Simulation summary

* RbAg2SbS4 (space group P3221): r2SCAN+rVV10 mean Bader charge on rubidium atoms 0.83 e, mean Bader charge on silver atoms 0.43 e, mean Bader charge on antimony atoms 1.63 e, mean Bader charge on sulfur atoms -0.83 e
* C6H7BrO4 (space group P21): r2SCAN+rVV10 mean Bader charge on carbon atoms 0.72 e, mean Bader charge on hydrogen atoms 0.07 e, mean Bader charge on oxygen atoms -1.17 e, mean Bader charge on bromine atoms -0.14 e
* Sc3GeTe2 (space group Fddd): r2SCAN mean Bader charge on scandium atoms 1.58 e, mean Bader charge on germanium atoms -2.03 e, mean Bader charge on tellurium atoms -1.36 e
* Ca3AgZn8 (space group R3m): r2SCAN mean Bader charge on calcium atoms 1.30 e, mean Bader charge on silver atoms -0.41 e, mean Bader charge on zinc atoms -0.44 e